The (010) surface plane of RbAu2PSe4 (space group I222) (12.0 Å thin film) was studied in GAM, where its ionization potential equals 5.2 eV.
The (11-20) surface of SrPdP (space group P63/mmc) (6.1 Å film) was studied in BLYP (remark: doubtful: it includes the strain energy of another functional's geometry), where its surface energy per unit area equals 0.8 J/m².
Neutral antisite Ir on the Ni sublattice in IrNiCu2Al4 (space group Cmm2) (32 atoms per supercell) was studied in HISS, where its electronic density of states near the Fermi level (within about 0.4 eV) equals 0.179 states/eV per atom.
A neutral P monovacancy (site 2 of 2) in Sc8P3S4 (space group C2/m) (30 atoms per supercell) was studied in r²SCAN, where its mean outward displacement of first-shell atoms from the defect site equals 0.042 Å and its maximum host-atom displacement equals 0.053 Å.
L12 TiCo3 (space group Pm-3m) was studied in vdW-DF-cx, where its electronic density of states near the Fermi level (within about 0.4 eV) equals 1.269 states/eV per atom, its degree of spin polarisation around EF equals -48.08 % and its maximum local spin moment equals 1.001 Bohr magnetons.
Within PBEsol+DMFT, the (11-20) surface plane of BaMnWO6 (space group P312) (7.6 Å thin film) is found to have a largest local d moment surviving at long times in the paramagnet of 2.941 Bohr magnetons and a maximum instantaneous local moment of a d shell of 3.128 Bohr magnetons.
Within PBEsol, CsTlCu2Cl4 (space group I222) is found to have a B0 of 10 GPa.
Au replacing Pt (site 3 of 3) in Sr2CaPt4Ga3 (space group C222) (1 out of 12) was studied in HSE06, where its substitution energy equals 0.7 eV.
Within PET-OMat-S (machine-learned potential), neutral H at an interstitial site in HfIrCu4 (space group F-43m) (vs. pure elements, 24 atoms/cell) is found to have an E_f of 0.0 eV.
Within HSE06, the (100) surface plane of Tc2P3 (space group C2/m) (20.4 Å thin film) is found to have a calculated energy gap of 0.0 eV.
The (101) surface plane of scheelite scandium vanadate (13.2 Å thin film) was studied in HISS (remark: doubtful: it includes the strain energy of another functional's geometry), where its surface energy per unit area equals 0.9 J/m².
Within PBEsol, RuCo2Ni2Si10 (space group I4/mmm) is found to have a B0 of 181 GPa.
Within r²SCAN, Cl replacing O (site 3 of 4) in ordered Mg0.5Zn0.5O (space group Cmmm) (1 out of 12) is found to have an a of 4.379 Å, a lattice constant b of 13.07 Å, a cell length c of 4.328 Å, an avg. dopant–NN distance (6 neighbors) of 2.392 Å and a ΔV_atom/V_atom of 8.478 %.
Within AM05, the (101) surface plane of manganese aluminum (space group I41/amd) (6.6 Å thin film) is found to have an electronic density of states near the Fermi level (within about 0.2 eV) of 0.873 states/eV per atom, a degree of spin polarisation around EF of -25.78 % and a maximum local spin moment of 3.658 Bohr magnetons.
Within PBEsol, a neutral Ag monovacancy (14-fold site) in Mg4Au2Ag3 (space group P-3m1) (36 atoms per supercell) is found to have an electronic density of states near the Fermi level (within about 0.4 eV) of 0.280 states/eV per atom.
Within PET-OMat-S (machine-learned potential), the (110) surface of CuGe3As4 (space group Pmn21) (10.4 Å film) is found to have a surface energy per unit area of 0.4 J/m².